Calculated properties

When an O vacancy with added 2 F near the interface of SiO2 on Si0.75Ge0.25(001) strained to Si (5.6 angstroms inside the SiO₂ (amorphous) from interface 1) is calculated with r2SCAN (remark: one site in one model; shallow levels aren't counted; its depth differs with its charge), the stable charge across the gap of Si0.75Ge0.25 is 0.00 e.